DFT results

Compound  System  Method  Remark  Result
adsorbed Ru(CH3C(CH2)CH3)Cl(CO)3 on the aluminum-terminated (100) surface of RuAl  -  rev-vdW-DF2  -  net Bader charge on the adsorbate -2.68 e; work function change on adsorption (one adsorbate per 1.61 nm²) 0.57 eV; highest harmonic wavenumber of the adsorbate 3098 cm-1
CHF3 adsorbed on the clean Ru(0001) surface  non-dissociative adsorption, θ = 0.99 nm⁻²  r2SCAN+rVV10  -  net Bader charge on the adsorbate -0.06 e; work function change on adsorption -0.05 eV
Cl on the clean (-111) surface of monoclinic HfO2  coverage of 0.76 nm⁻²  r2SCAN+rVV10  -  net Bader charge on the adsorbate -0.71 e; vacuum level shift on adsorption 0.27 eV; magnitude of the adsorbate's Hirshfeld spin moment 0.00 μB
Ti(OiPr)4 adsorbed on bare α-Al2O3(0001)  non-dissociative adsorption, θ = 0.73 nm⁻²  r2SCAN+rVV10  -  net Bader charge on the adsorbate -0.29 e; vacuum level shift on adsorption -0.88 eV
CH4 adsorbed on the CH3-precovered Al-terminated θ-CuAl2(001) surface (4.1 CH3/nm²)  cell cross-section 1.46 nm^2  rev-vdW-DF2  the surface itself rearranges  net Bader charge on the adsorbate -0.03 e; work function change on adsorption -0.13 eV; highest harmonic wavenumber of the adsorbate 3055 cm-1
SiH3(NMe2) adsorbed on bare C54-TiSi2(001)  non-dissociative adsorption, θ = 0.64 nm⁻²  r2SCAN+rVV10  the thin slab distorts; the surface is metastable, as it has a lower form  net Bader charge on the adsorbate -0.68 e; work function change on adsorption 0.03 eV
CH3F adsorbed on TiN(111), with a full layer of NH in the places of the next N  coverage 1.08 per nm², intact  r2SCAN+rVV10  an idealized termination  net Bader charge on the adsorbate -0.01 e; work function change on adsorption -0.12 eV
W(NtBu)2(NMe2)2 adsorbed on Si(100)-(2×1), with one H on each dimer atom  non-dissociative adsorption, θ = 0.42 nm⁻²  r2SCAN+rVV10  -  net Bader charge on the adsorbate -0.01 e; vacuum level shift on adsorption -0.03 eV
CH2CHCHCHO/Ir(211)  -  rev-vdW-DF2  -  net Bader charge on the adsorbate -0.40 e; work function change on adsorption (one adsorbate per 1.09 nm²) -0.57 eV; highest harmonic wavenumber of the adsorbate 3079 cm-1
atomic H on CH3C-precovered Rh(111) (4.0 CH3C/nm²)  cell cross-section 1.01 nm^2  rev-vdW-DF2  -  net Bader charge on the adsorbate -0.17 e; work function change on adsorption 0.02 eV; highest harmonic wavenumber of the adsorbate 1120 cm-1
CH3C(CH3)NCH on Si-terminated CoSi2(111)  -  rev-vdW-DF2  -  net Bader charge on the adsorbate -1.01 e; work function change on adsorption (one adsorbate per 1.12 nm²) -1.31 eV; highest harmonic wavenumber of the adsorbate 3043 cm-1
BCl2 adsorbed on B-precovered Mo(110) with 23.2 B atoms per nm²  cell cross-section 1.12 nm^2  rev-vdW-DF2  -  net Bader charge on the adsorbate 0.01 e; work function change on adsorption 0.00 eV; highest harmonic wavenumber of the adsorbate 856 cm-1
Mo(NMe2)4 adsorbed on β-Si3N4(0001) with 6.0 NH2 and 6.0 NH per nm²  non-dissociative adsorption, θ = 0.67 nm⁻²  r2SCAN+rVV10  -  net Bader charge on the adsorbate -0.01 e; vacuum level shift on adsorption 0.07 eV
Cu(C2H4)/Cu(111)  -  rev-vdW-DF2  -  net Bader charge on the adsorbate 0.24 e; work function change on adsorption (one adsorbate per 0.9 nm²) -0.97 eV; highest harmonic wavenumber of the adsorbate 3133 cm-1
Ti(NMe2)4 adsorbed on bare Ti(0001)  non-dissociative adsorption, θ = 0.84 nm⁻²  r2SCAN+rVV10  the slab's magnetism is unchecked; the slab's magnetism is probably much exaggerated; at best metastable, as a reacted form is lower in r2SCAN+rVV10; some Bader basins are ill defined  net Bader charge on the adsorbate -0.97 e
SiMe3Cl adsorbed on bare bixbyite Y2O3(111)  non-dissociative adsorption, θ = 0.52 nm⁻²  r2SCAN+rVV10  at best metastable, as a reacted form is lower in r2SCAN+rVV10  net Bader charge on the adsorbate -0.02 e; vacuum level shift on adsorption -0.53 eV